Computed values

In<sub>2</sub>SnGeTe<sub>4</sub> (P2/m, monoclinic), Bi dopant on a Te site (Bi<sub>Te</sub>) (next to 2 Ge, 3 In and 1 Sn), 12.5% Bi-doped | DFT (r2SCAN) | a-axis lattice constant 7.591 Å | lattice parameter b 4.377 Å | c lattice constant 7.593 Å | mean distance between the dopant and its 6 nearest neighbours 3.082 Å | volume change per atom -0.111 %
Ta<sub>3</sub>Pt<sub>4</sub>, (110)-oriented film, with a thickness of about 7 Å | hybrid DFT (HSE06) | computed E<sub>g</sub> 0.00 eV
HgP<sub>2</sub> (Pna2<sub>1</sub>, orthorhombic), (100) surface plane, 4.9 Å thin film | DFT-PBEsol | EA 3.68 eV
Fe<sub>2</sub>Co<sub>3</sub>Pd<sub>3</sub> (P3m1, trigonal), (11-20) surface plane, 4.0 Å thin film | HISS | magnetic moment per atom 1.68 μB per atom
MgSc<sub>3</sub>Ir<sub>2</sub> (P4/mmm, tetragonal) | DFT (LDA) | electronic density of states near the Fermi level (within about 0.4 eV) 0.621 states/eV per atom
Pd<sub>2</sub>AgZn (Fm-3m, cubic), neutral Zn-site vacancy (V<sub>Zn</sub>), supercell of 32 atoms | hybrid DFT (HSE06) | electronic density of states near the Fermi level (within about 0.4 eV) 0.161 states/eV per atom
Ba2GaAl4Si3 (P-4m2) | optB86b-vdW | electronic density of states near the Fermi level (within about 0.4 eV) 0.370 states/eV per atom
LaAu<sub>2</sub>GaSi (P4/nmm, tetragonal) | BLYP (remark: doubtful: it includes the strain energy of another functional's geometry) | E<sub>form</sub> -0.54 eV/atom